Computed values

In2BiSbS6 [#31] was studied in DFT (PBEsol) (remark: without LO-TO splitting), where its top optical phonon equals 311 cm⁻¹.

Within rVV10, ZnIn2Se4 [#160] (on the lattice of ZnIn2S4) (remark: without LO-TO splitting) is found to have a top optical phonon of 261 cm⁻¹.

MgSn2P2 [#36] was studied in r2SCAN meta-GGA (remark: without LO-TO splitting), where its top optical phonon equals 365 cm⁻¹.

Within r2SCAN meta-GGA, Al2B4N3P3 [#21] (+1.5% uniaxial strain along [100]) (remark: without LO-TO splitting) is found to have a top optical phonon of 895 cm⁻¹.

Na3TaS2Se2 [#42] was studied in PET-OMAD-S (machine-learned potential) (remark: without LO-TO splitting), where its top optical phonon equals 426 cm⁻¹.

TiAgAl [#194] was studied in EAM (force field) (remark: doubtful: it relaxed to a cell whose proportions differ from the given one's by over 8%; without LO-TO splitting), where its top optical phonon equals 268 cm⁻¹.

Within r2SCAN meta-GGA, In3As2Sb [#44] (remark: without LO-TO splitting) is found to have a top optical phonon of 216 cm⁻¹.

Within LDA+SOC, Sr2PtH4 [#139] (remark: without LO-TO splitting) is found to have a top optical phonon of 2004 cm⁻¹.

Within DFT (PBEsol), CaCrF6 [#166] (remark: without LO-TO splitting) is found to have a top optical phonon of 630 cm⁻¹.

Within DFT (PBEsol), ordered CuGaS0.5Te1.5 [#5] (remark: without LO-TO splitting) is found to have a top optical phonon of 304 cm⁻¹.

Within PET-OMat-S (machine-learned potential), TiIr2Ga [#225] (remark: without LO-TO splitting) is found to have a top optical phonon of 215 cm⁻¹.

Within r2SCAN meta-GGA, Ba3MgO [#221] (+1% biaxial strain in the (001) plane) (remark: without LO-TO splitting) is found to have a top optical phonon of 150 cm⁻¹.